compound & symmetry & system & functional & length of the most stretched In–P bond at 0% tensile strain [angstrom] & length of the most stretched In–P bond at 1% tensile strain [angstrom] & length of the most stretched In–P bond at 2.5% tensile strain [angstrom] & length of the most stretched In–P bond at 5% tensile strain [angstrom] & length of the most stretched In–P bond at 7.5% tensile strain [angstrom] & length of the most stretched In–P bond at 10% tensile strain [angstrom] \\
\hline
InP (indium(III) phosphide) & F-43m, cubic & uniaxial tension along [100] superimposed on a constant hydrostatic pressure of 4 GPa, other stress components relaxed, stress and strain relative to the hydrostatic state & r²SCAN & 2.513 & 2.515 & 2.519 & 2.526 & 2.534 & 2.544 \\